Computed values

r²SCAN+D4+SOC run on CsZnInBr2Cl4 in C2 (remark: doubtful: it includes the strain energy of another functional's geometry) finished: enthalpy of formation = -1.57 eV per atom